Calculated properties

When AlInTe3(010) surface (space group Cc, no. 9) (12.9 Å thick film) is calculated with HSE, the calculated band gap E_g is 1.44 eV.

We ran PET-OMat-S (machine-learned potential) on Au5SnY6 (space group Cmmm, no. 65) and found that its lowest zone-center optical phonon frequency (negative if imaginary) is 30.10 cm⁻¹.

We ran r²SCAN+SOC on a neutral B interstitial in Sr3Mg2In9 (space group C2/m) (28-atom cell) and found that its D(E) averaged from about 0.4 eV below to about 0.4 eV above E_F is 0.327 states/eV per atom.

When a neutral Al-on-Mg antisite (site 3 of 3) in Mg3GaAlN4 (space group Cc) (36-atom cell) is calculated with BEEF-vdW, the calculated max. energy gap near E_F is 2.042 eV and the calculated E_LUMO − E_HOMO is 0.000 eV.

We ran r²SCAN on Mn substituting for Zr in Zr4Co7Ge6 (space group Im-3m) (12.5% Mn) (remark: doubtful: the cells may be in different spin or electronic states, so their differences needn't come from the stated change) and found that its D(E) averaged from about 0.4 eV below to about 0.4 eV above E_F is 0.460 states/eV per atom and its cell spin magnetic moment is 16.95 Bohr magnetons.

We ran r²SCAN+rVV10 on Ge8Se7Sn (space group P1, no. 1) (dopants close together) and found that its shortest Sn–Sn distance is 3.084 angstrom.

When a neutral In vacancy in Hf5In3 (space group P63/mcm) (32-atom cell, In-rich) is calculated with TM (remark: doubtful: it includes the strain energy of another functional's geometry), the E_form is 3.35 eV.

When the (10-10) surface of MgAu4Zn2Al (space group R-3m) (6.5 Å film) is calculated with r²SCAN, the E_surf is 0.97 J m⁻².